Task: estimate the PBEsol on HSE06 geometries result for N on O's site next to interstitial F in alpha-quartz SiO2 [P3221] (charge -1, spin 1/2, about C1 symmetry, nucleus: F with 1 Si at 1.72 Å, part of the defect, 2.22 Å from the atom with the most spin) (remark: in a test radical the isotropic part was over 25% off the all-electron value).
Answer: a_iso(¹⁹F) 148 MHz and anisotropic ¹⁹F hyperfine constant b (A∥ = a + 2b) 207 MHz

Q: What does hybrid DFT (HSE06) give for F on C's site in 4H-SiC [P63mc] (4H polytype, charge 0, spin 1/2, on the quasi-cubic site of C, about Cs symmetry, nucleus: F with 1 Si at 1.65 Å, part of the defect, 2.27 Å from the atom with the most spin) (remark: in a test radical the isotropic part was over 25% off the all-electron value)?
A: The a_iso(¹⁹F) is 160 MHz and the anisotropic ¹⁹F hyperfine constant b (A∥ = a + 2b) is 15.9 MHz.

Q: What does PBEsol on HSE06 geometries give for F_{O} in ferroelectric orthorhombic HfO2 (charge 0, spin 1/2, on the O site with 3 Hf at a mean 2.10 Å, about C1 symmetry, nucleus: F with 3 Hf at 2.19 to 2.28 Å and 1 O at 2.49 Å, part of the defect, 2.19 Å from the atom with the most spin) (remark: this charge is never the stable one; the electron may be partly the host's own; in a test radical the isotropic part was over 25% off the all-electron value)?
A: The a_iso(¹⁹F) is -3.55 MHz and the anisotropic ¹⁹F hyperfine constant b (A∥ = a + 2b) is 3.01 MHz.